Calculated properties

crystal; space group; case; functional; remark; result
Cd1 Mg1 S1 Se1; Pmc2₁, #26; Te_Se, 1 out of 8; rSCAN; -; "calculated max. energy gap near E_F 2.195 eV; calculated HOMO-LUMO energy gap ΔE_HL 2.195 eV"
C5 Nb1 Ta4; -; thin (001)-oriented layer, approx. thickness 9 Å, Ti instead of the outermost Ta; r2SCAN; -; N(E) within ~0.2 eV of E_F 0.190 states/eV per atom
Au1 Ca2 Pt1; P4/mmm, #123; (110) slab, 9.9 Å thick film; HSE03; -; WF 2.86 eV
Al3 As3 In2 P2; Cm, #8; Vac_P⁰ (next to 2 Al and 2 In), 30-atom host supercell; LDA; doubtful; "cell spin magnetic moment 0.000 μB; largest on-site spin moment 0.000 μB"
Co1 Ru1 Sc6; I4/mmm, #139; Vac_Sc⁰ (4-fold site), 32-atom host supercell; r2SCAN; -; "N(E) within ~0.4 eV of E_F 0.803 states/eV per atom; spin polarization near E_F 37.04 %; largest on-site spin moment 1.218 μB"
Fe7 Ir1; I4/mmm, #139; -; PBEsol; -; "N(E) within ~0.4 eV of E_F 0.908 states/eV per atom; spin polarization near E_F 17.95 %; largest on-site spin moment 2.456 μB"
B20 RuGe; -; Li_Ru, 1 out of 16; PBEsol; -; ΔE_sub -0.38 eV
Co4 Ni1; Immm, #71; (010) slab, 5.2 Å thick film; r2SCAN; -; calculated bandgap 0.00 eV
PtIn2; Fm-3m; (311) surface, 9.6 Å film; HSE12; doubtful: it includes the strain energy of another functional's geometry; surface energy per unit area 1.25 J m⁻²
Ir1 Mg6 Pd2; P3̄m1, #164; -; SevenNet-l3i5 (machine-learned potential); -; bulk elastic modulus 74 GPa
Al7 Co1 Ni3 Rh3; P1, #1; Ni_Al⁰ (site 4 of 7), 28-atom host supercell; OFR2; -; N(E) within ~0.4 eV of E_F 0.548 states/eV per atom
La4Ag3Sn; I4/mmm; (100) surface, 13.5 Å film; PBEsol; -; N(E) within ~0.2 eV of E_F 1.131 states/eV per atom
C5 Mo1 Ti1 Zr3; Cm, #8; Vac_C⁰ (site 2 of 5), 30-atom host supercell; HSE06; -; N(E) within ~0.4 eV of E_F 0.251 states/eV per atom
Ag1 Ga1 P2 Se6; C2, #5; -; rev-vdW-DF2; -; median of the optical transition energies 3.620 eV
Hf1 Zn3 Zr2; P4/mmm, #123; (110) slab, 4.6 Å thick film; AM05; doubtful: it includes the strain energy of another functional's geometry; surface energy per unit area 2.13 J m⁻²
In7 Sc3; P1̄, #2; Hf_Sc (next to 10 In and 2 Sc), 1 out of 9; WC; doubtful: it includes the strain energy of another functional's geometry; ΔE_sub 0.74 eV
Au2 S4 Sn1 Sr1; I222, #23; -; PET-MAD-S 1.6 (machine-learned potential); -; "Voigt–Reuss–Hill shear modulus 5.88 GPa; VRH Young's modulus 16.47 GPa; highest Γ-point phonon frequency of the simulation cell 334.6 cm-1; Poisson's ratio (Hill) 0.401; longitudinal wave velocity of the polycrystalline aggregate 2.450 km/s; isotropic aggregate V_S 0.997 km/s"
Cr1 Mo4 Ta3; P4/mmm, #123; (110) slab, 11.1 Å thick film; HSE06; -; N(E) within ~0.2 eV of E_F 0.607 states/eV per atom
As5 Ga5 In1 P1; Cm, #8; -; PBEsol; -; ΔH_f -0.29 eV per atom
Ti2VNb2Cr2; C2/m; -; r2SCAN; -; "mass per unit volume 6.897 g/cm³; mean nearest-neighbour (NN) spacing 2.609 Å; length of lattice vector a 9.656 Å; b 3.080 Å; lattice parameter c 7.156 Å; conventional-cell β 99.00 °"
K2 O6 Ru1 Sc1; Fm3̄m, #225; La_Sc, 1 out of 4; PBEsol; -; N(E) within ~0.4 eV of E_F 0.412 states/eV per atom
Cu2 Ga3 Sc3; Cmcm, #63; Lu_Sc (next to 4 Cu, 7 Ga and 4 Sc), 1 out of 18; vdW-DF-cx; -; N(E) within ~0.4 eV of E_F 0.656 states/eV per atom
Ga7 In1 S4 Te4; P3m1, #156; Br_Te (site 2 of 4), 1 out of 12; r²SCAN+D3(BJ); -; "length of lattice vector a 3.859 Å; lattice parameter c 32.72 Å; average distance from the dopant site to its 3 nearest neighbors 2.633 Å; change in average atomic volume -0.377 %"
Ca3SeC3; P-6m2; (11-20) surface, 8.1 Å film; LDA; doubtful: it includes the strain energy of another functional's geometry; surface energy per unit area 0.87 J m⁻²
La1 Mg10 Pd2; Fmmm, #69; Ca_La, 1 out of 4; BEEF-vdW; doubtful: it includes the strain energy of another functional's geometry; ΔE_sub 0.40 eV
Ni3 Ru5; P6̄m2, #187; -; SCAN; -; N(E) within ~0.4 eV of E_F 1.113 states/eV per atom
Mg2 Rh1 Si1; P6₃/mmc, #194; -; rev-vdW-DF2; doubtful: it includes the strain energy of another functional's geometry; ΔH_f -0.36 eV per atom
In1 O4 Ta1; C2/m, #12; Hf_Ta, 1 out of 6; WC; -; "calculated max. energy gap near E_F 3.070 eV; calculated HOMO-LUMO energy gap ΔE_HL 0.257 eV"
ZrMnFeP2; I-4m2; Sc substituting for Zr, 1 in 5; HSE06; -; ΔE_sub -0.17 eV
Br6 Cs1 Pb2 Rb1; P4/mmm, #123; -; PBEsol; -; volume per atom 40.4 Å³ per atom
Cr2 Ta1 W1; Fm3̄m, #225; Fe_Cr, 1 out of 16; AM05; -; ΔE_sub -0.04 eV
N3 Sc2 Ti2; P1̄, #2; S_N (next to 3 Sc and 3 Ti), 1 out of 15; GAM; doubtful: it includes the strain energy of another functional's geometry; ΔE_sub 1.43 eV